Computed values

Formula; Space group; Case; Functional; Bulk modulus [GPa]
Pb2SeS; P4/mmm; 1 + 1 superlattice; GAM; 42